Simulation summary

1. TaMo2 (#63): HISS density of states N(E) averaged over approximately EF ± 0.2 eV 0.334 states/eV per atom
2. InGa5AlSb7 (#160): DFT (PBEsol) min. optical phonon freq. at Γ (imag. as negative) 23.66 cm^-1
3. VPd (P4/mmm): DFT-LDA min. optical phonon freq. at Γ (imag. as negative) 172.3 cm^-1
4. La2CuZn (#25): PET-OMat-S (machine-learned potential) min. optical phonon freq. at Γ (imag. as negative) 16.39 cm^-1